First-principles data

1. α-cristobalite SiO2(101) with a single-silanol density of 4.9 nm⁻², reaction O-Ti(OMe)3* + H2O → O-Ti(OH)(OMe)2* + MeOH (co-reactant's ligand exchange; following O-H* + Ti(OMe)4 → O-Ti(OMe)3* + MeOH; the grafted Ti is bonded to one O and one OH of the surface), 1.63 nm² surface cell: transition-state theory on RPBE//r2SCAN+rVV10 (remark: r2SCAN+rVV10 missed its lab check on barriers) lg(r/s⁻¹) per vacant site for reaction from the gas phase at 200 °C and 1 Torr 1.8, lg(r/s⁻¹) per vacant site for reaction from the gas phase at 300 °C and 1 Torr 1.7, lg(r/s⁻¹) per vacant site for reaction from the gas phase at 400 °C and 1 Torr 1.6, log10 of the first-order rate constant in s⁻¹ for barrier crossing from the adsorbed state at 100 °C 9.9, log10 of the first-order rate constant in s⁻¹ for barrier crossing from the adsorbed state at 200 °C 10.3, log10 of the first-order rate constant in s⁻¹ for barrier crossing from the adsorbed state at 300 °C 10.6